Calculated properties

monoclinic Cu5 In1 in No. 12
functional: PET-OMat-S (machine-learned potential)
softest optical mode frequency at q = 0 (negative if unstable): 74.46 cm^-1